Computed values

At the TPSS level, $\mathrm{B_{i}}^{0}$ in RuCuAl$_4$ (P4/mmm) (24-atom cell) shows a density of states N(E) averaged over approximately E$_F$ ± 0.4 eV of 0.348 states/eV per atom.
According to DFT (PBEsol), $\mathrm{O_{i}}^{0}$ in TaTiSi$_2$ (R$\bar{3}$m) (28-atom cell) has a density of states N(E) averaged over approximately E$_F$ ± 0.4 eV of 0.532 states/eV per atom.